{"compound": "a 4-atom W cluster on bare monoclinic ZrO2(-111)", "system": "lowest form found, unreacted with the surface", "method": "r²SCAN+rVV10", "remark": "this method missed its lab check", "formation energy per metal atom (reference: bulk metal) [eV]": 3.22, "E_b/n relative to isolated gas-phase atoms (positive = bound) [eV]": 5.14}